Simulation summary

At the r2SCAN-D4//ωB97X-D3(BJ) level, the vapor-phase conversion of Co(CO)2(NO) into CoHBr(CO)2(NO) via HBr oxidative addition (remark: the same calculation in ωB97M-V missed its lab check on activation energies; spin-contaminated) shows an enthalpy of the singlet transition state relative to the separated reactants at 298 K of -51.8 kJ/mol.

According to PW6B95-D3(BJ)//ωB97X-D3(BJ), the gas-phase reaction ReCl5 + CH3OH → Re(CH3O)Cl4 + HCl (remark: the same calculation in ωB97M-V missed its lab check on activation energies; strong spin-orbit coupling is left out) has a TS enthalpy relative to isolated reactants (triplet surface, T = 298 K) of 2.7 kJ/mol.

At the r2SCAN-D4//ωB97X-D3(BJ) level, the gas-phase abstraction Rh(EtCp)(CO)2 + Br → Rh(cyclo[C(CHCH3)CHCHCHCH])(CO)2 + HBr (remark: the same calculation in ωB97M-V missed its lab check on activation energies; the saddle lies below the separated products) shows a Δ‡H at 298 K (doublet PES, referenced to separated reactants) of -49.5 kJ/mol.

At the PW6B95-D3(BJ)//ωB97X-D3(BJ) level, the gas-phase oxidative addition Ru(acac)2(CO) + CH3CH2I → Ru(C2H5)(acac)2I(CO) (acac: acetylacetonate) (remark: the same calculation in ωB97M-V missed its lab check on activation energies; part of the path wasn't followed, so the barrier may be higher; backside and radical paths weren't searched) shows an enthalpy of the singlet transition state relative to the separated reactants at 298 K of 82.2 kJ/mol.

According to PBE0-D3(BJ)//ωB97X-D3(BJ), the gas-phase reaction TaCl2F3 + HCl → TaCl3F2 + HF (remark: the same calculation in ωB97M-V missed its lab check on activation energies; the saddle lies below the separated products) has an enthalpy of the singlet transition state relative to the separated reactants at 298 K of 13.6 kJ/mol.

According to PBE0-D3(BJ)//ωB97X-D3(BJ), the gas-phase ligand exchange TaH3(CH3O)2 + SiH4 → TaH4(CH3O) + SiH3OCH3 (remark: not checked against measurements; the saddle lies below the separated products) has an enthalpy of the singlet transition state relative to the separated reactants at 298 K of 45.9 kJ/mol.

At the PW6B95-D3(BJ)//ωB97X-D3(BJ) level, the bimolecular gas-phase exchange SiCl3CH3 + Al(CH3)3 → SiCl2(CH3)2 + Al(CH3)2Cl (remark: not checked against measurements) shows an enthalpy of the singlet transition state relative to the separated reactants at 298 K of 68.5 kJ/mol.

According to ωB97M-V//ωB97X-D3(BJ), the gas-phase ligand exchange Mo((CH3)3CN)2Cl2 + SiH3N(CH3)2 → Mo((CH3)3CN)2(N(CH3)2)Cl + SiH3Cl (remark: not checked against measurements) has an enthalpy of the singlet transition state relative to the separated reactants at 298 K of 10.3 kJ/mol.